First-principles data

r2SCAN predicts that Sc3CO2 (Immm) has a net magnetic moment of 0.00 μB/atom.
r2SCAN+rVV10 predicts that Cs2PSe5 (P-1) has a net magnetic moment of 0.00 μB/atom.
HSEsol gives Tl24Mg3ZnCl32 (Pm-3m) a net magnetic moment of 0.00 μB/atom.
r2SCAN+rVV10 predicts that AgBiTe (C2/m) has a net magnetic moment of 0.00 μB/atom.
r2SCAN+rVV10 predicts that Ca<sub>3</sub>Zr<sub>2</sub>O<sub>7</sub> (Cmc2<sub>1</sub>) has a net magnetic moment of 0.00 μB/atom.
r2SCANh predicts that HfSnO<sub>4</sub> (P2/c) has a net magnetic moment of 0.00 μB/atom.
r2SCAN predicts that Ba<sub>3</sub>Dy<sub>2</sub>O<sub>6</sub> (I4/mmm) (remark: 4f moments left out) has a net magnetic moment of 0.00 μB/atom.